{"formula": "Al2TeS2", "sg": "I41md", "xc": "r²SCAN+rVV10", "root mean square atomic displacement (Al, ∥ c, 298 K) [angstrom]": 0.105, "r.m.s. amplitude of thermal vibration of Al transverse to the c-axis at T = 298 K [angstrom]": 0.105, "root mean square atomic displacement (Te, ∥ c, 298 K) [angstrom]": 0.111, "r.m.s. amplitude of thermal vibration of Te transverse to the c-axis at T = 298 K [angstrom]": 0.131, "root mean square atomic displacement (S, ∥ c, 298 K) [angstrom]": 0.102, "r.m.s. amplitude of thermal vibration of S transverse to the c-axis at T = 298 K [angstrom]": 0.103}